Calculated properties

hexagonal tungsten rhenium selenide (WReSe<sub>4</sub>) in P-6m2 by rev-vdW-DF2 -> density of electronic states g(E) within roughly 0.2 eV on either side of the Fermi level 0.581 states/eV per atom, spin polarisation in the vicinity of the Fermi level 12.66 %, largest local spin magnetic moment μ<sub>spin</sub> 0.362 μB
TaLiS2 in P63/mmc by PET-MAD-S 1.6 (machine-learned potential) -> V/N 18.9 Å³/atom
trigonal ordered GaSe<sub>0.75</sub>S<sub>0.25</sub> in P3m1, +2% biaxial strain in (0001), no Poisson relaxation by HSEsol -> theoretical lowest direct band-gap energy E<sub>dir</sub> 1.282 eV
Mn3Fe9Co4 in Pmmm, +1.5% uniaxial strain along [001], other dimensions held by SevenNet-l3i5 (machine-learned potential) -> total energy per atom referenced to zero strain 1.494 meV/atom, σ (uniaxial, tension positive) 2.819 GPa
Na4SnO4 in P-1, +2% uniaxial strain along [001] by PBE0@PBE -> theoretical lowest direct band-gap energy E<sub>dir</sub> 4.356 eV
Y3TlZnP4 in P-43m by r2SCAN -> V/N 30.2 Å³/atom
trigonal gold copper palladium antimonide (Au<sub>4</sub>Cu<sub>2</sub>Pd<sub>3</sub>Sb<sub>3</sub>) in P3m1 by r2SCAN -> theoretical bandgap 0.00 eV
monoclinic Pd<sub>2</sub>Ni<sub>2</sub>GeSi<sub>3</sub> in Pm by MACE-MPA-0 (machine-learned potential) -> ΔH<sub>f</sub> -0.45 eV/atom